Computed values

tetragonal Cu₃PSe₄ (space group #121) | HSE06 hybrid DFT (remark: doubtful) | average electron effective mass: 0.15 mₑ
triclinic C₄H₆N₄O₃Se₂ (space group #2), -2.4% biaxial strain parallel to (100), zero out-of-plane strain | rVV10 | average electron effective mass: 2.62 mₑ
AgAlIBr3 (space group P1) | SCAN+rVV10 | average electron effective mass: 0.37 mₑ
orthorhombic AgAl₂AuS₄ (space group #17) | DFT-LDA | average electron effective mass: 0.18 mₑ
ScOCl (space group C2/m) | HSE06+D3(BJ) | average electron effective mass: 2.89 mₑ
AgGaP2SeS5 (space group P1) | TASK | average electron effective mass: 0.55 mₑ
tetragonal Cd₂InLiSe₄ (space group #121), biaxially strained by -1.5% in the (001) plane | r2SCAN meta-GGA | average electron effective mass: 0.17 mₑ
monoclinic Al₄As₆BIn (space group #8) | DFT-LDA (remark: doubtful: the gap is so narrow that the bands may be inverted) | average electron effective mass: 0.14 mₑ
rhombohedral LuOSi (space group #166), +3.38% shear, axes [11-20] and [1-100] | HSE06 hybrid DFT | average electron effective mass: 0.26 mₑ
tetragonal MgS₂Sn (space group #129) | DFT (PBEsol) | average electron effective mass: 3.67 mₑ
C7Br9N (space group Fdd2) | HSE06+D3(BJ) (remark: doubtful) | average electron effective mass: 3.17 mₑ
triclinic NiO₈PdPt₂ (space group #2) | HSE06 hybrid DFT (remark: doubtful) | average electron effective mass: 1.69 mₑ